First-principles data

Compound	Theory	Remark	Result
H_O (one H on an O site) in amorphous In-Ga-Zn oxide with In:Ga:Zn = 1:4:1	HISS	a learned potential made the glass; not checked against measurements; leaves out levels buried in the valence band; some of its traps are shallow in r2SCAN, and may ionise in a larger cell	σ of the occupied KS defect level over sites, charge -1 0.59 eV
dissociation of adsorbed cyclo[CH2CH2CH2CH2CH] into cyclo[CH2CH2CH2CHCH]* and H* on Ni/Si-terminated NiSi(111)	harmonic transition-state theory on RPBE//rev-vdW-DF2	-	base-10 logarithm of the forward reaction rate constant in s⁻¹ at 200 °C -1.1; base-10 logarithm of the forward reaction rate constant in s⁻¹ at 300 °C 1.4; base-10 logarithm of the forward reaction rate constant in s⁻¹ at 400 °C 3.1; base-10 logarithm of the per-site reverse rate constant in s⁻¹ at 300 °C and unit coverages 1.0